alpha-germanium, complex of the vacancy and the vacancy, at the measured lattice, charge -3, spin 1/2, about C1 symmetry, nucleus: Ge with 3 Ge at 2.49 to 2.53 Å, 4.28 Å from the atom with the most spin
functional: PBEsol on HSE06 geometries
remark: probably depends on the cell's size; sensitive to the k-mesh; rough, as it's sensitive to the k-mesh; the isotropic part lacks core polarization
isotropic ⁷³Ge hyperfine coupling a: -11.5 MHz
axial ⁷³Ge hyperfine coupling b (A∥ = a + 2b): -0.94 MHz

zinc blende Si0.5Ge0.5, copper replacing silicon, an ordered alloy, charge -2, spin 1/2, about Cs symmetry, nucleus: Ge with 1 Cu at 2.36 Å and 3 Si at 2.38 to 2.41 Å, with the most spin
functional: DD-PBE0 on HSE06 geometries
remark: the isotropic part lacks core polarization
isotropic ⁷³Ge hyperfine coupling a: -77.9 MHz
axial ⁷³Ge hyperfine coupling b (A∥ = a + 2b): -8.90 MHz